Calculated properties

LAK ΔSCF on r2SCAN geometries predicts that an In atom (with a share of the trapped electrons; neighbours O at 2.24, 2.25, 2.44 and 2.63 Å; nearest metal Ga at 3.15 Å; 3.74 Å from the defect) at an O vacancy holding one H (charge -1; as H on metal; the missing O was bonded to 2 In and 1 Ga; nearest metals Ga at 1.7 Å, In at 2.6 Å, Ga at 3.2 Å, Zn at 3.3 Å and In at 3.5 Å) in amorphous InGaZnO4 of low density (4.75 g/cm³) (remark: not checked against measurements; a learned potential made the glass; it may ionize in a larger cell; metals trap two of the electrons, and in HSE06 such forms are almost never as stable as charge +1; without the cell's charged background, about 0.2 eV higher per unit of positive charge) has a core-level In 3d binding-energy shift (relative to its element's mean in the defect-free film) of -1.20 eV.